{"compound": "hexagonal Cu3Ge4Ni9Si2", "space_group": "No. 189", "system": "(10-12) face, spin polarisation off", "method": "DFT-r2SCAN", "surface energy [J m-2]": 1.42}
{"compound": "cubic As7Ba2I", "space_group": "No. 198", "system": "(100) face", "method": "DFT-r2SCAN", "surface energy [J m-2]": 0.29}